First-principles data

harmonic transition-state theory on r2SCAN+rVV10//rev-vdW-DF2 gives the surface reaction CHCHCCH_ads → CHCCHC_ads + H_ads on single-crystal Ir(211) (remark: the same calculation in rev-vdW-DF2 missed its lab check on barriers) a log10 of the forward rate constant in s⁻¹ (200 °C) of 7.1, a log10 of the forward rate constant in s⁻¹ (300 °C) of 8.2, a log10 of the forward rate constant in s⁻¹ (400 °C) of 9.0 and a log10 of the backward rate constant in s⁻¹ (300 °C, per site at unit coverages) of 6.2.